Calculated properties

Task: estimate the r2SCAN on HSE06 geometries result for carbon at an interstitial site (C_i) in monoclinic hafnium dioxide [P21/c, #14] (charge +1, spin 1/2, about C1 symmetry, nucleus: Hf with 7 O at 2.04 to 2.32 Å, 3.35 Å from the atom with the most spin).
Answer: net spin on the atom (in its Voronoi cell) 0.011 electrons

Q: What does PBEsol on r2SCAN geometries give for vacancy-assisted titanium migration in tungsten semicarbide [P-31m, #162] (on W's site, paired with a vacancy of W) (remark: not checked against measurements; activation energies built on it missed their lab check)?
A: The migration barrier (along [001]) is 3.07 eV, the upper bound on the migration barrier (in all three dimensions) is 3.29 eV and the top of the highest hop in which the guest moves (above the lowest guest-vacancy pair) is 2.19 eV.

Task: estimate the PBEsol on rescaled r2SCAN geometries result for a freestanding (001) thin film (t = 0.78 nm) of molybdenum disilicide [I4/mmm, #139] (6 atomic layers, both faces Si-terminated and cut 1.29 Å above the next Mo layer, with 9.7 H atoms/nm² adsorbed in an ordered layer on the top face, 300 K, current along [110]) (remark: not checked against measurements; for the clean film: very sensitive to the Fermi level).
Answer: ratio to the clean film's ballistic conductance (along the same crystal direction) 1.73

Task: estimate the HSE06 result for an extra F atom at the dangling bond of a Si atom bound to three C atoms near the interface in model 2 of SiO2 on the (0001) and (000-1) faces of 4H-SiC (0.8 Å into the 4H-SiC from interface 1, the Si face, (0001), of 4H-SiC against SiO2) (remark: one site in one model; shallow levels aren't counted; a lower structure may be missing).
Answer: stable charge across the gap of 4H-SiC 0.00 e

Q: What does ωB97M-V//ωB97X-D3(BJ) give for electron ionization of gaseous AsCl with loss of a neutral chlorine atom to leave As⁺ + 2e⁻ (remark: not checked against measurements; an atom's spin-orbit lowering may be too small)?
A: The thermochemical threshold energy at 0 K is 12.79 eV.

Q: What does LDA give for t-phase HfO2 (P42/nmc) with 3.12% Ca (cation-site basis) and 1.56% compensating O vacancies (O-site basis) (clamped to the polar phase's (111) plane at 0% biaxial strain, in its own lowest orientation, one quasi-random Hf31CaO63 cell) (remark: not checked against measurements; the tetragonal cell is distorted, and is tetragonal only on average)?
A: The shortest edge of the pseudocubic cell is 5.026 Å, the middle edge of the pseudocubic cell is 5.030 Å and the longest edge of the pseudocubic cell is 5.099 Å.

Q: What does rev-vdW-DF2 on r2SCAN+rVV10 geometries give for the reaction Al-O + NH3 → Al-NH2 + H-O of one molecule with one Al-O bond in glassy HfAl2O5 (at one 1.8 Å bond picked for a low transition state, with the attacked Al bonded to 4 O, and the leaving O to 3 Al at angles of 120° and 131° to the bond) (remark: barely checked against measurements; a learned potential made the glass; other bonds change too; probably about 0.2 eV too low, to judge by coupled cluster on molecules; the search is unsure in glasses with a metal; includes the molecule's move from another atom, where it may react more easily)?
A: The activation barrier (from the molecule's lowest state beside the bond) is 0.32 eV.

Task: estimate the HSE06 on r2SCAN geometries result for an O atom (bonded to 2 In, 1 Ga and 1 Zn at 1.88 to 2.23 Å) in amorphous multicomponent oxide with In, Ga and Zn cations in a mole ratio of 2:2:1 (defect-free, quenched sample 5) (remark: such values missed their lab check; a learned potential made the glass).
Answer: quadrupole coupling C_Q of ¹⁷O 2.29 MHz